1. Mo Σ3(110) twist GB with substitutional S at the open site: PET-MAD (a learned potential, grain ang: 18, relaxed ang: 12) E_seg per defect -0.95 eV, grain boundary energy -0.0800 J/m2, excess volume per unit area 0.593 Å
2. Mo Σ17(530) GB with interstitial O at site 2: r²SCAN E_seg per defect -2.39 eV, grain boundary energy 0.75 J/m2, excess volume per unit area 0.466 Å, specific resistance 1.071 fΩ m²
3. Cu Σ17(410) GB with C substituting for Cu at the small-volume site: r²SCAN E_seg per defect -0.335 eV, grain boundary energy 0.776 J/m2, excess volume per unit area 0.468 Å, specific resistance 0.51 fΩ m²
4. a (10-12) grain boundary in Ru with S in hole 2: r2SCAN (on a learned potential's structure, coarse mesh) E_seg per defect -1.54 eV